Computed values

compound & symmetry & system & theory & remark & top optical phonon [cm⁻¹] \\
\hline
trigonal Sn$_3$NbGa$_2$N$_2$ & P3m1, no. 156 & - & DFT (PBEsol) & without LO-TO splitting & 506 \\
orthorhombic NaBiHf$_2$O$_6$ & Imm2, no. 44 & +2% uniaxial strain along [001], other dimensions held & HISS+SOC & without LO-TO splitting & 824 \\
SrGe4O9 & C2 & on the lattice of CaGe4O9 & DFT (r2SCAN) & without LO-TO splitting & 929 \\
W4S3Se5 & P3m1 & -2.4% biaxial strain in the (0001) plane & rVV10 & without LO-TO splitting & 404 \\
K3AuSeS & R3c & - & r2SCAN+D3(BJ) & without LO-TO splitting & 343 \\
orthorhombic MgZnS$_2$ & Pmmn, no. 59 & - & DFT (PBEsol) & without LO-TO splitting & 319 \\
L12 ZrAl$_3$ & - & on the lattice of ZrPt3 & hybrid DFT (HSE06) & without LO-TO splitting & 362 \\
orthorhombic Hf$_2$NbRh$_6$Zn$_3$ & Immm, no. 71 & -1.5% uniaxial strain along [010] & DFT (r2SCAN) & without LO-TO splitting & 225 \\